formula  symmetry  method  calculated minimum direct energy gap [eV]  crystallographic density Dx [g/cc]
Ac2CuO4  I4/mmm  HSE06  3.28  9.52